PBEsol+D3(BJ) run on ordered BBr0.5I2.5 [Pm], at 6 GPa finished: atomic volume = 25.5 Å3/atom